[LAK on r²SCAN geometries] InGaZnO4 (amorphous, low density, 4.75 g/cm³), O atom (bonded to 2 Ga and 1 Zn; 3.52 Å from the defect) at an O vacancy (charge +2; the missing O was bonded to 1 In, 1 Ga and 1 Zn; nearest metals In at 2.4 Å, Zn at 2.5 Å, Ga at 3.0 Å, Ga at 3.4 Å and Zn at 3.8 Å) (remark: such values missed their lab check; a learned potential made the glass; includes a lasting rearrangement of the glass): ¹⁷O quadrupole coupling constant (C_Q) = 5.58 MHz